DFT results

| formula | system | functional | remark | nearest-neighbour distance from adsorbate B to surface B [Å] | longest B-H bond length in the adsorbate [Å] |
|---|---|---|---|---|---|
| BH2 adsorbed on Ru(0001) precovered with 23.6 B per nm² | 1.02 nm² cell | rev-vdW-DF2 | the layer has a lower arrangement that the search missed; the search may have missed a lower arrangement of the layer | 1.67 | 1.21 |